DFT results

PET-OMat-S+D3(BJ) (machine-learned potential) gives ZrTiS6 (Pm) (+3.6% shear strain between [010] and [001]) a strain energy per atom of 2.089 meV/atom and a shear component of the stress tensor of 0.966 GPa.
SCAN+rVV10 predicts that Lu<sub>3</sub>InS<sub>6</sub> (R3, No. 146) has a conduction-band effective mass of 0.75 m₀.
GW (G0W0@HSE06) gives Li<sub>3</sub>PSe<sub>4</sub> (Pmn2<sub>1</sub>, No. 31) (at 3 GPa) a calculated bandgap of 3.7 eV.
rVV10 predicts that ordered MoS<sub>1.75</sub>Se<sub>0.25</sub> (Cm, No. 8) has a lowest zone-center optical phonon frequency (negative if imaginary) of 28.34 cm^-1.